## Fd-3m diamond doped to a level of 1.4×10²¹/cm³ by replacing 0.781% of its C with Sb, periodic array of neutral dopants, at the undoped r2SCAN lattice, no spin-orbit coupling
TASK on r2SCAN geometries results
remark: not checked against measurements
M$_{rms}$·V$_{cell}$ for dopant scattering of electrons (q = 0.88 Å⁻¹, states 0.00 eV from E$_c$): 47 eV Å³

## anatase-phase TiO$_2$ (space group I41/amd) with 3.12% of the Ti atoms replaced by Ce (9.1×10²⁰ cm⁻³), periodic array of neutral dopants, at the undoped r2SCAN lattice, no spin-orbit coupling
TASK on r2SCAN geometries results
remark: not checked against measurements
M$_{rms}$·V$_{cell}$ for dopant scattering of electrons (q = 0.66 Å⁻¹, states 0.12 eV from E$_c$): 73 eV Å³

## ZnS in the cubic F-43m structure with 6.25% of the Zn atoms replaced by Al (1.6×10²¹ cm⁻³), periodic array of neutral dopants, at the undoped r2SCAN lattice, no spin-orbit coupling
TASK on r2SCAN geometries results
remark: not checked against measurements
M$_{rms}$·V$_{cell}$ for dopant scattering of electrons (q = 1.17 Å⁻¹, states 1.21 eV from E$_c$): 16 eV Å³

## Zn$_2$SnO$_4$ (P$_{4122}$) with 3.12% of the Zn atoms replaced by W (7.7×10²⁰ cm⁻³), periodic array of neutral dopants, site beside 6 O, at the undoped r2SCAN lattice, site symmetry 2, no spin-orbit coupling
LAK on r2SCAN geometries results
remark: not checked against measurements
M$_{rms}$·V$_{cell}$ for dopant scattering of electrons (q = 0.63 Å⁻¹, states 1.11 eV from E$_c$): 17 eV Å³

## Zn$_2$SnO$_4$ (P$_{4122}$) with 3.12% of the Zn atoms replaced by Ce (7.7×10²⁰ cm⁻³), periodic array of neutral dopants, site beside 4 O, at the undoped r2SCAN lattice, no spin-orbit coupling
DFT (r2SCAN) results
remark: not checked against measurements; the relaxation didn't fully converge
M$_{rms}$·V$_{cell}$ for dopant scattering of electrons (q = 0.63 Å⁻¹, states 1.11 eV from E$_c$): 42 eV Å³

## Cl-doped 2H-WSe$_2$ (P63/mmc) with 1% of Se sites substituted (3.2×10²⁰ cm⁻³), bulk layered crystal, periodic array of neutral dopants, at the undoped r2SCAN+rVV10 lattice, no spin-orbit coupling
r2SCAN on r2SCAN+rVV10 geometries results
remark: not checked against measurements
M$_{rms}$·V$_{cell}$ for dopant scattering of electrons (q = 0.76 Å⁻¹, states 0.01 eV from E$_c$): 37 eV Å³

## Zn$_2$SnO$_4$ (P$_{4122}$) with 3.12% of the Zn atoms replaced by Hf (7.7×10²⁰ cm⁻³), periodic array of neutral dopants, site beside 6 O, at the undoped r2SCAN lattice, no spin-orbit coupling
DFT (r2SCAN) results
remark: not checked against measurements
M$_{rms}$·V$_{cell}$ for dopant scattering of electrons (q = 0.63 Å⁻¹, states 1.11 eV from E$_c$): 59 eV Å³

## rhombohedral InGaZnO$_4$ (R3m) with Y substituting for 11.1% of the Ga (1.4×10²¹ dopants per cm³), crystal with Ga and Zn in separate layers, periodic array of neutral dopants, at the undoped r2SCAN lattice, no spin-orbit coupling
TASK on r2SCAN geometries results
remark: not checked against measurements
M$_{rms}$·V$_{cell}$ for dopant scattering of electrons (q = 0.73 Å⁻¹, states 1.51 eV from E$_c$): 60 eV Å³

## Fd-3m diamond doped to a level of 1.4×10²¹/cm³ by replacing 0.781% of its C with Si, periodic array of neutral dopants, at the undoped r2SCAN lattice, no spin-orbit coupling
DFT (r2SCAN) results
remark: not checked against measurements
M$_{rms}$·V$_{cell}$ for dopant scattering of electrons (q = 0.88 Å⁻¹, states 0.00 eV from E$_c$): 23 eV Å³

## wurtzite CdSe (P63mc) with Cl on 6.25% of the Se sites (1.1×10²¹ cm⁻³), periodic array of neutral dopants, at the undoped r2SCAN+rVV10 lattice, no spin-orbit coupling
LAK on r2SCAN geometries results
remark: not checked against measurements
M$_{rms}$·V$_{cell}$ for dopant scattering of electrons (q = 0.45 Å⁻¹, states 0.98 eV from E$_c$): 79 eV Å³

## F-43m phase of BP with Sn-for-B substitution at 3.12% of the B positions (doping level 1.3×10²¹ cm⁻³), periodic array of neutral dopants, at the undoped r2SCAN lattice, no spin-orbit coupling
DFT (r2SCAN) results
remark: not checked against measurements
M$_{rms}$·V$_{cell}$ for dopant scattering of electrons (q = 0.69 Å⁻¹, states 0.04 eV from E$_c$): 4 eV Å³

## P6_3mc InN with a substitutional Te_N concentration of 8.9×10²⁰ cm⁻³ (2.78% of N sites), periodic array of neutral dopants, at the undoped r2SCAN lattice, no spin-orbit coupling
LAK on r2SCAN geometries results
remark: not checked against measurements
M$_{rms}$·V$_{cell}$ for dopant scattering of electrons (q = 0.55 Å⁻¹, states 1.44 eV from E$_c$): 52 eV Å³

## F-43m phase of BP with Sn-for-B substitution at 6.25% of the B positions (doping level 2.7×10²¹ cm⁻³), periodic array of neutral dopants, at the undoped r2SCAN lattice, no spin-orbit coupling
HSE06 on r2SCAN geometries results
remark: not checked against measurements
M$_{rms}$·V$_{cell}$ for dopant scattering of electrons (q = 1.39 Å⁻¹, states 0.10 eV from E$_c$): 100 eV Å³